{"compound": "Rb3NaAuICl2", "space_group": "Pm", "method": "HSE06", "volume per atom [A^3/atom]": 38.3}
{"compound": "BaSrTe2", "space_group": "P4/mmm", "system": "at 3 GPa", "method": "LDA", "calculated Eg^dir [eV]": 1.342}